First-principles data

formula & space group & system & method & remark & result \\
\hline
gas-phase ion-pair formation e⁻ + MgCp2(OH2) → MgCp2⁻ + H2O⁺ + e⁻ & - & - & ωB97M-V//ωB97X-D3(BJ) & not checked against measurements & thermochemical threshold energy at 0 K 13.15 eV \\
unpassivated clean GaAs(110) surface & - & reaction Ga(CH3)3(g) → Ga(CH3)2* + CH3* (dissociative adsorption; Ga(CH3)2 goes to the As atom and CH3 to the Ga atom) at two bonded surface atoms (bare Ga and bare As), periodic surface cell, 1.35 nm² & rev-vdW-DF2//r2SCAN+rVV10 & not checked against measurements & adsorption energy before reaction (negative if bound) -0.76 eV \\
gaseous BH3(CO) & - & name: carbonyltrihydridoboron & binary-encounter-Bethe (BEB) theory on G0W0 levels//ωB97X-D3(BJ) & not checked against measurements & electron-impact ionization rate coefficient (Maxwellian electrons, kT = 2 eV) 6.8e-17 m³/s; electron-impact ionization rate coefficient (Maxwellian electrons, kT = 3 eV) 7.6e-16 m³/s; electron-impact ionization rate coefficient (Maxwellian electrons, kT = 5 eV) 6.2e-15 m³/s; electron-impact ionization rate coefficient (Maxwellian electrons, kT = 10 eV) 3.7e-14 m³/s \\
amorphous InGaZnO_x (In/Ga/Zn molar ratio 2/1/1) & - & Ga atom (neighbours O at 1.86, 1.91, 1.96 and 1.97 Å; H at 1.79 Å; nearest metal Zn at 2.88 Å; 1.7 Å from the defect) at an O vacancy holding two H (charge +2; as one H on metal and a hydroxyl; the missing O was bonded to 1 In, 2 Ga and 1 Zn; nearest metals Ga at 1.7 Å, Zn at 2.0 Å, In at 2.2 Å, Ga at 2.9 Å and In at 3.8 Å) & LAK ΔSCF on r2SCAN geometries & not checked against measurements; a learned potential made the glass; without the cell's charged background, about 0.2 eV higher per unit of positive charge & core-level Ga 2p binding-energy shift (relative to its element's mean in the defect-free film) 0.47 eV \\
adsorbate-free β-Si$_{3}$N$_{4}$(0001) & - & Zr atom (bonded to 4 N, and to 3 N of the surface) of intact adsorbed Zr(NMe2)4, 0.67 nm⁻² coverage & HSE06 ΔSCF on r2SCAN+rVV10 geometries & its lab check passed, but had no case like this; the surface is metastable, as it has a lower form; partly dissociated, with a bond stretched by over 18%; its calibration, in a metal, may not carry over; less sure for a transition metal in a compound & core-level Zr 3d5/2 binding energy (from the vacuum level of the adsorbate-free surface, calibrated to one measured line) 187.13 eV \\
initially bare Rh(111), after adsorbing 1.3 O per nm² & - & 0.75 nm² cell & r2SCAN+rVV10 & from a provisional projection; its electronic state is in doubt; r2SCAN+rVV10's magnetism here may be an artefact & mean O-Rh ICOHP (added O bonded to 3 Rh, in an fcc hollow) -3.36 eV; mean O-Rh bond order ICOBI (added O bonded to 3 Rh, in an fcc hollow) 0.47 \\
W_Si at the coincidence-site interface between C54 TiSi$_{2}$(001) and Ru(0001) & - & one solute atom every 0.79 nm², ruthenium strained 2% and 1.4% to fit a 1:3 ratio of surface cells at 29.9° rotation, in the setting with a shortest and c longest & RPBE & not checked against measurements; an idealized interface, with no sites tried inside the Ru & segregation energy from a substitutional site in bulk TiSi2 (negative if bound) (most stable site) -0.66 eV \\
beta-Ga$_{2}$O$_{3}$ & C2/m & S substitutional on O, charge +1, spin 1/2, on the O site with 3 Ga at a mean 1.91 Å, about C1 symmetry, nucleus: Ga with 5 O at 1.92 to 2.12 Å and 1 S at 2.32 Å, 2.32 Å from the atom with the most spin & HSE06 & this charge is never the stable one; the isotropic part lacks core polarization & isotropic ⁶⁹Ga hyperfine coupling a -36.6 MHz; axial ⁶⁹Ga hyperfine coupling b (A∥ = a + 2b) -0.47 MHz \\
gas-phase ion-pair formation e⁻ + Pd(NH2)(acac) → Pd(acac)⁺ + NH2⁻ + e⁻ & - & acac: acetylacetonato & PBE0-D3(BJ)//ωB97X-D3(BJ) & not checked against measurements & thermochemical threshold energy at 0 K 9.07 eV \\
O-site vacancy near the SiO$_{2}$ (nitrided)/SiC (4H, polar faces) interface & - & 0.6 Å into the amorphous SiO2 from interface 2, the C face, (000-1), of 4H-SiC against nitrided SiO2, total charge +1, reaction: among the atoms of Si-H-C, a step that breaks C-H and forms C-Si and O-H & HISS + transition-state theory with a kT/h prefactor & one path at one site in one model; a more direct path may be much lower; the products have a lower arrangement; not checked against measurements & log10 of the zero-point-corrected reverse rate per second (at 125 °C) -11.6; log10 of the zero-point-corrected reverse rate per second (at 400 °C) -1.3 \\
the gas-phase dissociative ionization e⁻ + La(OH)(OEt)2 → La(OEt)2⁺ + OH + 2 e⁻ & - & - & ωB97M-V//ωB97X-D3(BJ) & not checked against measurements & thermochemical threshold energy at 0 K 9.89 eV \\
the reaction Hf(cyclo[CCHCHCHCH])CpCl* → HfCpCl* + cyclo[CCHCHCHCH]* on Hf/N-terminated HfN(100) & - & - & harmonic transition-state theory on rev-vdW-DF2 & this method missed its lab check on barriers & log10 of the forward rate constant in s⁻¹ (200 °C) -1.1; log10 of the forward rate constant in s⁻¹ (300 °C) 1.3; log10 of the forward rate constant in s⁻¹ (400 °C) 2.9; log10 of the backward rate constant in s⁻¹ (300 °C, per site at unit coverages) 8.0 \\